Simulation summary

Compound	Symmetry	System	Functional	Remark	Surface energy [J/m^2]	expt.
Y-Sn compound Y5Sn4	Pnma	(101) facet	DFT (r2SCAN)	-	1.0	-
alpha-Si3N4	P31c	(10-10) surface	DFT (r2SCAN)	may be polar	2.9	Si3N4 (phase not stated): mean surface energy = 1.8 J/m² (powder, clean, not oxidised)
sodium tetratellurite (010)	P-1	-	DFT (r2SCAN)	-	0.2	-
MgSnSb2 (magnesium tin antimonide)	I-42d	(110) facet	DFT (r2SCAN)	-	0.5	-
AgTe2	C2/m	(010) surface	r²SCAN+rVV10	perhaps lowered by a distortion	0.3	-
AgGe3Te4 (20-1)	Pm	-	DFT (r2SCAN)	-	0.3	-
Ru-Rh compound RuRh4	R-3m	(01-15) facet	DFT (r2SCAN)	-	2.3	-
LaZn3Si (lanthanum zinc silicide)	I4mm	(112) facet	DFT (PBEsol)	-	1.2	-
V8N (vanadium nitride)	P42/mnm	(101) facet	DFT (r2SCAN)	-	3.0	-
tetragonal dimolybdenum boride (312)	-	-	DFT (r2SCAN)	-	3.2	-
sodium tetrachloroindate (101)	Pbcn	-	r²SCAN+rVV10	-	0.2	-
Mo-Al compound MoAl2	Cmcm	(131) facet	DFT (r2SCAN)	-	2.1	-
ruthenium monoboride (21-30)	P-6m2	-	r²SCAN+rVV10	-	3.5	-
PbSi15F64 (111)	P-43m	-	r²SCAN+rVV10	-	0.1	-
Hf4AlN2 (hafnium aluminum nitride)	Cmcm	(001) facet	DFT (PBEsol)	-	2.1	-
YCu4Si2	Cmmm	(151) surface	DFT (r2SCAN)	-	1.5	-